DFT results

## α-cristobalite SiO2(101) with 4.9 single silanols per nm², C atom (bonded to 3 H and 2 Al) of intact adsorbed Al2Me6, coverage 0.61 per nm²
r²SCAN on r²SCAN+rVV10 geometries results
remark: partly dissociated, with a bond stretched by over 18%
Bader charge of C (ground state): -0.70 e
Bader charge of C (with the core hole, counting its charge): -1.44 e
adsorbate's gain of Bader electrons with the core hole (which overstates the charge transfer): 0.06

## a-InGaZnO4 at a low density of 5.53 g/cm³, O atom (neighbours In at 2.08 Å (which has 4 O), In at 2.18 Å (5 O), In at 2.28 Å (6 O), In at 2.33 Å (5 O); 2.65 Å from the defect) at an O vacancy (charge +2; the missing O was bonded to 3 In and 1 Ga; nearest metals In at 1.7 Å, Ga at 2.5 Å, In at 2.5 Å, In at 2.6 Å and Zn at 3.0 Å), broadened by 1 eV, energy scale aligned to the experimental peak of ZnO
LAK with a full core hole on r²SCAN geometries results
remark: not checked against measurements; a learned potential made the glass; includes a lasting rearrangement of the glass
peak cross-section of the O K-edge absorption (1st of 2 peaks): 0.97 Mb
peak cross-section of the O K-edge absorption (2nd of 2 peaks): 0.72 Mb

## α-aluminium oxide, N-Hf pair (N_{O}–Hf_{Al}), charge state 0, C1 symmetry
PBEsol at r²SCAN's lattice results
remark: the structure may be metastable in r2SCAN
mean distance from N to 2 Al neighbours (for the defect's N): 1.851 Å

## m-hafnium dioxide, Hf self-interstitial (Hf_{i}), charge -1, spin 1/2, about C1 symmetry, nucleus: Hf with 7 O at 2.08 to 2.32 Å and 1 Hf at 2.61 Å, 2.61 Å from the atom with the most spin
DD-PBE0 on HSE06 geometries results
remark: hardly checked against measurements for such a metal; the orbital term is left out, and may be large; the isotropic part lacks core polarization
isotropic ¹⁷⁷Hf hyperfine coupling a: -13.5 MHz
axial ¹⁷⁷Hf hyperfine coupling b (A∥ = a + 2b): 4.63 MHz